Calculated properties

r2SCAN predicts that the (211) surface of cubic BaFeO3 (space group Pm-3m) (remark: on (211), N next to Ba and Fe, H to O) has an energy of NH3's fragments side by side in r2SCAN of -0.70 eV.